| crystal | symmetry | functional | remark | mixing enthalpy with respect to P63/mmc LaAuSi and P63/mmc LaAgSi [meV/atom] |
|---|---|---|---|---|
| AgAuLa2Si2 | C2/m | r2SCAN+D3(BJ)+SOC | doubtful: it includes the strain energy of another functional's geometry | 4.042 |